Calculated properties

r2SCAN+SOC gives Pd16Al15Ir in R3 a density of states N(E) averaged over approximately EF ± 0.4 eV of 0.352 states/eV per atom.